Computed values

[VCl(H₂O)₅]+ (solvent: water), six-coordinate octahedral, total spin 3/2 | ωB97M-V/SMD//B3LYP-D4 with no outer waters | V–Cl Wiberg bond index 0.39 | lowest V–O(H2O) WBI 0.23 | largest V–O(water) Wiberg bond index 0.24
aqueous [VCl6]⁻, octahedral, singlet | ωB97M-V/SMD//B3LYP-D4 with no outer waters | V–Cl Wiberg bond index 0.83